DFT results

1. pristine monoclinic HfO2(001), etch step HBr(g) → Br (on 2 Hf) + H (on 1 O) (HBr splitting its H-Br bond, starting over Hf and O), cell area 1.06 nm²: ωB97M-V//r2SCAN+rVV10 (remark: not checked against measurements; other bonds change too; the surface is metastable, as it has a lower form) overall reaction energy of the same dissociative step from non-interacting reactants to the most stable final state found (which may not be bonded as written) -3.13 eV
2. clean (110) surface of In0.5Ga0.5As, etch step *InCl2 + Cl2(g) → *InCl2-Cl + Cl (on 1 As and 1 In) (Cl2 splitting its Cl-Cl bond; once the site has reacted with 2 Cl2), cell area 1.46 nm²: rev-vdW-DF2//r2SCAN+rVV10 (remark: not checked against measurements; the alloy is an ordered stand-in) overall reaction energy of the same dissociative step from non-interacting reactants to the most stable final state found (which may not be bonded as written) -2.51 eV
3. bare (001) surface of monoclinic ZrO2, etch step HCl(g) → Cl (on 2 Zr) + H (on 1 O) (HCl splitting its H-Cl bond, starting over Zr and O), in-plane cell area of 1.07 nm²: r2SCAN+rVV10 (remark: not checked against measurements; other bonds change too; the surface is metastable, as it has a lower form) energy of the same dissociation (from the separated reactants to its lowest product found, which may be bonded otherwise than in the equation) -2.74 eV
4. hydroxylated anatase TiO2(001) with 4.7 terminal OH/nm², etch step HF(g) → F (on 1 Ti) + H (on 1 O) (HF splitting its H-F bond, starting over Ti and O), cell area 1.28 nm²: ωB97M-V//r2SCAN+rVV10 (remark: not checked against measurements; other bonds change too) overall reaction energy of the same dissociative step from non-interacting reactants to the most stable final state found (which may not be bonded as written) -0.81 eV
5. clean (100) surface of NiO, etch step HF(g) → HF (on 1 Ni) (HF splitting its H-F bond, starting over Ni and O), cell area 1.38 nm²: r2SCAN+rVV10 (remark: not checked against measurements; no Hubbard U) overall reaction energy of the same dissociative step from non-interacting reactants to the most stable final state found (which may not be bonded as written) -0.73 eV
6. amorphous InGaZnO4 with 6.9 OH per nm², etch step HBr(g) → Br (on 1 Ga) + H (on 1 O) (HBr splitting its H-Br bond, starting over Zn and O), 1.16 nm² cell: RPBE//r2SCAN+rVV10 (remark: not checked against measurements; one patch of a glass that a learned potential made; other bonds change too; the surface is metastable, as it has a lower form) overall reaction energy of the same dissociative step from non-interacting reactants to the most stable final state found (which may not be bonded as written) -1.52 eV
7. (10-10) surface of fluorinated wurtzite-type ZnO, 11.9 F atoms/nm², etch step *ZnF2 + HF(g) → *ZnF2-F + H (on 1 O) (HF splitting its H-F bond), cell area 1.34 nm²: RPBE//r2SCAN+rVV10 (remark: not checked against measurements; an adsorbed atom ends beneath the surface; other bonds change too; the surface is metastable, as it has a lower form) overall reaction energy of the same dissociative step from non-interacting reactants to the most stable final state found (which may not be bonded as written) -0.19 eV